crystal  case  method  remark  electrostatic potential offset of the upper vacuum from the lower vacuum [V]
monolayer H-MoTe₂ on a polar CuGaP₂Se₆ monolayer  √3×√3 on 1×1 cells, rotated by 30°, the polar layer strained to fit, the polar layer's dipole away from H-MoTe2, which lies on its side without the Cu  optB86b-vdW  not checked against measurements; the polarity is only the starting one, as the polar layer doesn't keep both  -0.046